Computed values

Within time-dependent LDA, AlB2-type scandium diboride is found to have a main peak of electron energy loss by TDDFT of 20.6 eV.
Within time-dependent r2SCAN, Nb3Cr3C in Fd-3m is found to have a main peak of electron energy loss by TDDFT of 23.3 eV.
In2TaCl6 in I4/mmm was studied in time-dependent LDA, where its main peak of electron energy loss by TDDFT equals 20.1 eV.
Within time-dependent LDA, hydrogen bromide phase III in Cmc2_1 is found to have a main peak of electron energy loss by TDDFT of 19.0 eV.
Within time-dependent LDA, monoclinic Ba2MgCl6 (barium magnesium chloride) in C2/m is found to have a main peak of electron energy loss by TDDFT of 23.5 eV.
orthorhombic intermetallic Zr2Re6Pt in Immm was studied in time-dependent LDA, where its main peak of electron energy loss by TDDFT equals 25.7 eV.
Within time-dependent LDA, hexagonal Mo4ReC5 (molybdenum rhenium carbide) in P-6m2 is found to have a main peak of electron energy loss by TDDFT of 27.9 eV.
rhombohedral KHf4CN4 in R-3m was studied in time-dependent LDA, where its main peak of electron energy loss by TDDFT equals 23.2 eV.
hexagonal Tc3Pt4B5 (technetium platinum boride) in P-6m2 was studied in time-dependent LDA, where its main peak of electron energy loss by TDDFT equals 28.4 eV.
Within time-dependent LDA, tetragonal ReAlSi (rhenium aluminum silicide) in P4/nmm is found to have a main peak of electron energy loss by TDDFT of 21.9 eV.
Within time-dependent LDA, ZrCrB4 in Cmmm is found to have a main peak of electron energy loss by TDDFT of 23.1 eV.
Within time-dependent LDA, orthorhombic TaMoB2 (tantalum molybdenum boride) in Amm2 is found to have a main peak of electron energy loss by TDDFT of 25.1 eV.